DFT results

According to AM05, the (100) surface plane of Rb₂VCl₃F (space group Immm, orthorhombic) (4.2 Å film) (remark: not the ground state) has a net magnetization of 0.43 μB/atom.

According to r²SCAN+SOC, the (101) surface plane of vanadium selenide (V₅Se₄) (space group I4/m, tetragonal) (9.2 Å film) (remark: doubtful: the cells may differ in a second way, such as a distortion that only some of them made, so their differences needn't come from the stated change) has an E_vac − EF of 4.33 eV.

According to PBEsol, the (010) surface of Pt2B (space group Fddd) (8.6 Å film) (remark: doubtful) has a DOS within ~0.2 eV of EF of 0.342 states/eV per atom.

At the r²SCAN+D3(BJ)-ATM level, the P_{In}⁰ defect (site 2 of 2) in In₃AlP₂As₂ (space group C2, monoclinic) (32-atom cell) (remark: doubtful) shows a net spin magnetic moment per cell of 0.207 μ_B and a largest on-site spin moment of 0.028 μ_B.